Q: What does DD-PBE0 on HSE06 geometries give for the Sc-Zr pair (Sc(Hf)–Zr(Hf)) in baddeleyite-type HfO2 (charge 0, spin 1/2, about C1 symmetry, nucleus: O with 3 Hf at 2.04 to 2.18 Å, 2.71 Å from the atom with the most spin)?
A: The isotropic ¹⁷O hyperfine coupling a is -9.96 MHz, the axial ¹⁷O hyperfine coupling b (A∥ = a + 2b) is -9.76 MHz and the net spin on the atom (in its Voronoi cell) is 0.056 electrons.

Task: estimate the DD-PBE0 on HSE06 geometries result for a vanadium-for-Zr substitution in monoclinic ZrO2 in #14 (charge +2, spin 1/2, about C1 symmetry, nucleus: O with 1 V at 1.71 Å and 2 Zr at 2.28 to 2.45 Å, 2.6 Å from the atom with the most spin) (remark: a lower, rearranged state exists).
Answer: isotropic ¹⁷O hyperfine coupling a -4.28 MHz, axial ¹⁷O hyperfine coupling b (A∥ = a + 2b) -4.25 MHz, quadrupole coupling eQVzz/h of ¹⁷O -1.71 MHz and net spin on the atom (in its Voronoi cell) 0.023 electrons